Simulation summary

At the r2SCAN ΔSCF on r2SCAN+rVV10 geometries level, an O atom (bonded to C, and to Ga of the surface) of intact adsorbed acetic acid on bare GaAs(110) (coverage 0.74 per nm²) (remark: not checked against measurements; less sure, as electrons probably drifted into a level that the hole pulls down) shows a core-level O 1s binding-energy shift (relative to O bonded to C in gaseous AcOH) of -0.29 eV and a final-state (screening) part of the O 1s shift (relative to O bonded to C in gaseous AcOH) of -2.30 eV. According to PBEsol ΔSCF on HSE06 geometries, an O atom (bonded to 1 Al at 1.83 Å and 2 Hf at 2.09 to 2.13 Å; 2.8 Å from the defect's centre; 1.7 Å into the amorphous HfO2 from the interface) at an O vacancy (charge 0; 3.1 Å into the amorphous HfO2 from the interface) in a stack of amorphous HfO2 film on amorphous Al2O3 (remark: atoms' shifts narrowly missed their lab check; one small model of the interface) has a core-level O 1s binding-energy shift (relative to the mean line inside the amorphous HfO2 without the defect) of 0.51 eV, an initial-state part of the O 1s shift (relative to the mean line inside the amorphous HfO2 without the defect) of 0.26 eV and a final-state (screening) part of the O 1s shift (relative to the mean line inside the amorphous HfO2 without the defect) of 0.25 eV. According to HSE06 ΔSCF on r2SCAN geometries, an O atom (of a hydroxyl; neighbours In at 2.11 Å (which has 5 O), In at 2.14 Å (6 O); H at 0.988 Å; 0.99 Å from the defect) at interstitial H (charge +1; as a hydroxyl; nearest metals In at 2.4 Å, In at 2.6 Å, In at 2.8 Å, In at 2.9 Å and In at 3.4 Å) in non-crystalline In–Ga–Zn oxide with [In]:[Ga]:[Zn] = 3:1:2 (remark: a learned potential made the glass; without the cell's charged background, about 0.2 eV higher per unit of positive charge) has a core-level O 1s binding-energy shift (relative to its element's mean in the defect-free film) of 1.08 eV. At the HSE06 ΔSCF level, an O atom (bonded to 3 Si at 1.82 to 1.86 Å; 4.2 Å from the defect's centre; 1.0 Å into the amorphous SiO2 from the interface at the Si face (0001) of 4H-SiC) at an O vacancy (charge +2; 3.0 Å into the amorphous SiO2 from the interface at the Si face (0001) of 4H-SiC) in a stack of nitrided SiO2 on the (0001) and (000-1) faces of 4H-SiC (remark: atoms' shifts narrowly missed their lab check; one small model of the interface; not converged with the cell's size) shows a core-level O 1s binding-energy shift (relative to the same atom without the defect) of 2.67 eV. According to LAK ΔSCF on r2SCAN geometries, an O atom (neighbours Zn at 1.96 Å (which has 4 O), Zn at 2.04 Å (4 O), In at 2.15 Å (6 O), In at 2.15 Å (5 O)) in non-crystalline In–Ga–Zn oxide with [In]:[Ga]:[Zn] = 1:1:2 (non-defective cell, melt-quench realization 6) (remark: not checked against measurements; a learned potential made the glass) has a core-level O 1s binding-energy shift (relative to its element's mean in the defect-free film) of 0.02 eV. At the r2SCAN ΔSCF level, an O atom (neighbours Ga at 1.85 Å (which has 4 O), Zn at 1.92 Å (4 O), In at 2.14 Å (5 O), Zn at 2.42 Å (3 O); 2.54 Å from the defect) at an O vacancy (charge 0; the missing O was bonded to 1 Ga and 2 Zn; nearest metals Zn at 1.7 Å, Ga at 1.9 Å, Zn at 2.5 Å, Zn at 3.3 Å and Ga at 3.8 Å) in amorphous InGaZnO4 of low density (5.53 g/cm³) (remark: not checked against measurements; a learned potential made the glass; it may ionize in a larger cell) shows a core-level O 1s binding-energy shift (relative to its element's mean in the defect-free film) of 0.24 eV. At the LAK ΔSCF on r2SCAN geometries level, an O atom (of a hydroxyl; neighbours Ga at 1.86 Å (which has 4 O), Ga at 1.92 Å (6 O); H at 0.996 Å; 1.0 Å from the defect) at interstitial H (charge +1; as a hydroxyl; nearest metals Ga at 2.3 Å, Ga at 2.4 Å, Ga at 2.6 Å, Zn at 2.7 Å and In at 2.7 Å) in non-crystalline In–Ga–Zn oxide with [In]:[Ga]:[Zn] = 2:2:1 (remark: a learned potential made the glass; without the cell's charged background, about 0.2 eV higher per unit of positive charge) shows a core-level O 1s binding-energy shift (relative to its element's mean in the defect-free film) of 1.85 eV. At the RPBE ΔSCF on r2SCAN+rVV10 geometries level, an O atom (bonded to C and Si, and to Cu of the surface) of intact adsorbed SiMe3(OMe) on bare Cu(111) (coverage 1.14 per nm²) (remark: not checked against measurements) shows a core-level O 1s binding-energy shift (relative to O bonded to C and Si in gaseous SiMe3(OMe), after adding the adsorbate-free surface's work function) of -0.67 eV. At the r2SCAN ΔSCF level, an O atom (neighbours Ga at 1.86 Å (which has 5 O), Zn at 1.93 Å (4 O), Zn at 1.95 Å (5 O); 3.22 Å from the defect) at an O vacancy (charge +2; the missing O was bonded to 1 Ga and 3 Zn; nearest metals Ga at 2.5 Å, Zn at 2.6 Å, Zn at 2.7 Å, Zn at 2.8 Å and Ga at 3.6 Å) in amorphous ternary oxide containing gallium and zinc in a mole ratio of 1 to 1 (remark: not checked against measurements; a learned potential made the glass; includes a lasting rearrangement of the glass; without the cell's charged background, about 0.2 eV higher per unit of positive charge) shows a core-level O 1s binding-energy shift (relative to its element's mean in the defect-free film) of -1.02 eV. According to PBEsol ΔSCF on r2SCAN+rVV10 geometries, an O atom (in HHfI2O; bonded to H and Hf, and to Hf of the surface) of the adsorbed product of the step O-HfI3* + H2O → O-HfI2(OH)* + HI (earlier: HfI4 binds at O-H and loses I as HI) on hydroxylated m-HfO2(-111) with terminal and bridging OH coverages of 2.3 and 2.3 nm⁻² (adsorbed at an areal density of 0.76/nm²) (remark: not checked against measurements; the product may have lower forms) has a core-level O 1s binding-energy shift (relative to O bonded to 2 H in gaseous H2O) of -3.00 eV. At the HSE06 ΔSCF on r2SCAN+rVV10 geometries level, an O atom (in O2; bonded to O, and to Si of the surface) of reacted O3 (split into O (on Si) and O2 (on Ge and Si)) on Si0.5Ge0.5(100)-(2×1), with one H on each dimer atom (coverage 0.82 per nm²) (remark: not checked against measurements; one random arrangement of the alloy; other products may be lower; less sure, as electrons probably drifted into a level that the hole pulls down) shows a core-level O 1s binding-energy shift (relative to O bonded to 2 O in gaseous O3) of -10.52 eV. According to HSE06 ΔSCF on r2SCAN geometries, the W_In–N_O pair in bixbyite indium(III) oxide [Ia-3, cubic] (charge +2, on the In site with 6 O at 2.13 to 2.23 Å, atom: O with 1 W at 1.91 Å and 3 In at 2.29 to 2.42 Å, 1.9 Å from the defect) (remark: such values missed their lab check) has a core-level O 1s binding-energy shift (relative to the perfect crystal) of 1.48 eV. At the PBEsol ΔSCF on HSE06+D3(BJ) geometries level, an O atom (bonded to 2 Al at 1.71 to 1.75 Å with an angle of 133°; 6.0 Å into the amorphous Al2O3 from the interface) in a stack of amorphous Al2O3/monolayer WSe2 stack (remark: atoms' shifts narrowly missed their lab check; one small model of the interface) shows a core-level O 1s binding-energy shift (relative to the mean line inside the amorphous Al2O3) of -1.43 eV, an initial-state part of the O 1s shift (relative to the mean line inside the amorphous Al2O3) of -1.19 eV and a final-state (screening) part of the O 1s shift (relative to the mean line inside the amorphous Al2O3) of -0.24 eV. At the LAK ΔSCF on r2SCAN geometries level, an O atom (bonded to 2 Ti at 1.88 to 2.13 Å and 2 Zr at 2.31 to 2.68 Å; 1.8 Å into the amorphous ZrO2 from the electrode's outer plane) in a stack of amorphous ZrO2 between TiN(001) electrodes with 5.2 more O per nm² (remark: atoms' shifts narrowly missed their lab check; one small model of the interface; the shift's zero is unsure by a few tenths of an eV) shows a core-level O 1s binding-energy shift (relative to the mean line 3 to 5.5 Å from the metal in the amorphous ZrO2) of -0.68 eV. According to r2SCAN ΔSCF on HSE06 geometries, an O atom (bonded to 3 Al at 1.75 to 1.89 Å; 5.3 Å from the defect's centre; 3.4 Å into the amorphous Al2O3 from the interface at the Ga face (0001) of Al0.25Ga0.75N) at an O vacancy (charge +1; spin moment 1 μB; 4.8 Å into the amorphous Al2O3 from the interface at the Ga face (0001) of Al0.25Ga0.75N) in a stack of Al2O3/Al0.25Ga0.75N(0001) (remark: atoms' shifts narrowly missed their lab check; one small model of the interface; the glass has partly ordered; the mean of any spin-split line; atoms move off their sites) has a core-level O 1s binding-energy shift (relative to the mean line inside the amorphous Al2O3 without the defect) of 0.29 eV. At the HSE06 ΔSCF level, an O atom (bonded to 2 Si at 1.62 to 1.63 Å with an angle of 148°; 2.0 Å from the defect's centre; 0.7 Å into the Si from the interface) at a Si dangling bond (backed by two Si and one O) with added F (charge 0; 0.7 Å into the Si from the interface) in a stack of SiO2 on Si(001) (remark: atoms' shifts narrowly missed their lab check; one small model of the interface; includes this model's interface dipole) shows a core-level O 1s binding-energy shift (relative to the mean line inside the amorphous SiO2 without the defect) of -1.30 eV.